DFT results

At the DFT (r2SCAN) level, an ordered substitutional alloy with Sc occupying 1/4 of the Ga sites in GaN (space group P63mc, hexagonal) (hexagonal wurtzite, P3m1-symmetric Ga3ScN4 cell with no net charge, containing pure Sc (0001) atomic layers, stretched along [0001], free of lateral and shear stress) shows a lateral strain in the [2-1-10] direction at 15% elongation of -1.9 %, a lateral strain in the [2-1-10] direction at 16.2% elongation of -1.9 % and a lateral strain in the [2-1-10] direction at 17.5% elongation of -1.8 %.
At the DFT (r2SCAN) level, TiN (space group Fm-3m, cubic) (constant hydrostatic P = 4 GPa, tension ∥ [100], other σij relaxed, σ and ε referenced to the state under P alone) (remark: past the first instability in r2SCAN) shows a lateral strain in the [010] direction at 10% elongation of -1.4 %, a lateral strain in the [010] direction at 12.5% elongation of -1.8 %, a lateral strain in the [010] direction at 15% elongation of -2.1 %, a lateral strain in the [010] direction at 17.5% elongation of -2.4 % and a lateral strain in the [010] direction at 20% elongation of -2.7 %.